Computed values

- LaAl2Ge2 (space group P-3m1), element: Ge: PBEsol, harmonic lowest optical phonon at Γ (negative if imaginary) by PBEsol 100 cm⁻¹, highest phonon at Γ without the LO shift by PBEsol 294 cm⁻¹, lowest phonon among the waves that double the cell (negative if imaginary) by PBEsol 55 cm⁻¹, most imaginary phonon (negative, or 0 if there is none) by PBEsol 0 cm⁻¹, top of the phonon spectrum by PBEsol 298 cm⁻¹, mean phonon frequency by PBEsol 180 cm⁻¹
- ZnBe₂Ni₃ (space group P4/mmm): PBEsol, harmonic lowest optical phonon at Γ (negative if imaginary) by PBEsol 138 cm⁻¹, highest phonon at Γ without the LO shift by PBEsol 524 cm⁻¹, lowest phonon among the waves that double the cell (negative if imaginary) by PBEsol 76 cm⁻¹, most imaginary phonon (negative, or 0 if there is none) by PBEsol 0 cm⁻¹, top of the phonon spectrum by PBEsol 525 cm⁻¹, mean phonon frequency by PBEsol 294 cm⁻¹